{"formula": "Ag9CuIn2Sn4", "sg": "Cm", "case": "+2% uniaxial strain along [100]", "xc": "DFT-PBEsol", "density of states within about 0.4 eV of the Fermi level [states/eV per atom]": 0.290, "energy relative to the unstrained cell [meV/atom]": 1.275, "uniaxial stress, positive in tension [GPa]": 0.992}
{"formula": "Hf2ZrSnS8", "sg": "R3m", "xc": "SevenNet-l3i5 (machine-learned potential)", "volume [Å³/atom]": 21.1}
{"formula": "Si4CGe3", "sg": "Amm2", "case": "-0.5% uniaxial strain along [010]", "xc": "DFT-PBEsol", "density of states within about 0.2 eV of the Fermi level [states/eV per atom]": 0.123, "energy relative to the unstrained cell [meV/atom]": 0.205, "uniaxial stress, positive in tension [GPa]": -0.762}
{"formula": "quartz-type AlAsO4", "xc": "DFT-PBEsol", "remark": "doubtful", "hole mass (harmonic mean over directions) [m_e]": 4.007}